First-principles data

InGaZnO4 in the amorphous phase, O atom (bonded to 1 In, 2 Ga and 1 Zn; 3.49 Å from the defect) at interstitial H (charge -1; as H on metal; nearest metals Zn at 1.6 Å, In at 2.0 Å, Zn at 2.5 Å, Zn at 2.5 Å and Ga at 3.0 Å)
functional: r²SCAN
remark: such values missed their lab check; a learned potential made the glass; usually not the lowest form at this charge
electric quadrupole coupling constant C_Q of the O-17 nucleus: -3.37 MHz
EFG tensor asymmetry: 0.59